Simulation summary

Calculations on GaTaO4 (#65) with PET-OMAD-S (machine-learned potential) (remark: without LO-TO splitting) yield an ω_max(Γ) of 808 cm^-1. With DFT-LDA, we obtain for In2Te5 (I4/m) (remark: without LO-TO splitting) an ω_max(Γ) of 193 cm^-1. With GGA-PBEsol, we obtain for In2Ga3As4Bi (I-4m2) (remark: without LO-TO splitting) an ω_max(Γ) of 246 cm^-1. Calculations on PbB2SnO6 (#148) (uniaxially strained by +3% along [0001]) with r2SCAN meta-GGA (remark: without LO-TO splitting) yield an ω_max(Γ) of 1232 cm^-1. Calculations on SrN3Cl (#11) with r2SCAN+D3(BJ) (remark: without LO-TO splitting) yield an ω_max(Γ) of 2169 cm^-1. Calculations on CsSe (#187) with GGA-PBEsol (remark: without LO-TO splitting) yield an ω_max(Γ) of 241 cm^-1. With HSE06 hybrid DFT, we obtain for PbCdSnS3 (#156) (biaxial ε_∥ = +1.5%, (0001) plane) (remark: without LO-TO splitting) an ω_max(Γ) of 244 cm^-1. With SevenNet-l3i5 (machine-learned potential), we obtain for TaTi3Si4 (Pm) (remark: without LO-TO splitting) an ω_max(Γ) of 446 cm^-1. With r2SCAN meta-GGA, we obtain for GaAl3N4 (#160) (remark: without LO-TO splitting) an ω_max(Γ) of 842 cm^-1. With HSE06 hybrid DFT, we obtain for Ti2NbB2 (P4/mbm) (remark: without LO-TO splitting) an ω_max(Γ) of 677 cm^-1. Calculations on Hf2S4Br3Cl (#1) with r2SCAN+D3(BJ) (remark: without LO-TO splitting) yield an ω_max(Γ) of 554 cm^-1. With GGA-PBEsol, we obtain for Hf2RhCu (#123) (remark: without LO-TO splitting) an ω_max(Γ) of 161 cm^-1. With GGA-PBEsol, we obtain for HgZn3S4 (#8) (at 1 GPa) (remark: without LO-TO splitting) an ω_max(Γ) of 337 cm^-1. With DFT-LDA, we obtain for IrRu (#221) (remark: doubtful; without LO-TO splitting) an ω_max(Γ) of 183 cm^-1. With PET-OMat-S (machine-learned potential), we obtain for Mo2Ru3Ni (#156) (applied [11-20]–[1-100] shear of +1.5%) (remark: without LO-TO splitting) an ω_max(Γ) of 245 cm^-1. With PET-MAD-S 1.6 (machine-learned potential), we obtain for HgPdAu6 (#139) (remark: without LO-TO splitting) an ω_max(Γ) of 135 cm^-1.